Calculated properties

Within an optimally tuned hybrid (PBE-based), Ca2PbTiO6 [#14] is found to have a tuned share of exact exchange at short range of 21.6 % and a spread of the Wannier function that it's tuned on of 1.16 Å². Within an optimally tuned hybrid (PBE-based), BeZn2P2 [I41/amd] is found to have a tuned share of exact exchange at short range of 23.7 % and a spread of the Wannier function that it's tuned on of 3.01 Å². Y2O3 (yttrium sesquioxide) [#167] was studied in an optimally tuned hybrid (PBE-based), where its tuned share of exact exchange at short range equals 27.2 % and its spread of the Wannier function that it's tuned on equals 1.16 Å².